PBEsol+U run on cubic perovskite potassium manganese fluoride finished: largest spin moment on one atom = 4.213 μB [lab value: ordered moment 5.1 μB (perovskite, for Mn, neutron diffraction)]
PBE run on Al9Fe4La16 in Amm2, No. 38 finished: largest spin moment on one atom = 2.300 μB